compound	case	theory	remark	adsorption energy, defined as E(adsorbate/surface) − E(surface) − E(free adsorbate) [eV]
CO2 adsorbed on α-cristobalite SiO2(101) with 4.9 single silanols per nm²	coverage 0.61 per nm², intact	r2SCAN+rVV10	this method missed its lab check	-0.32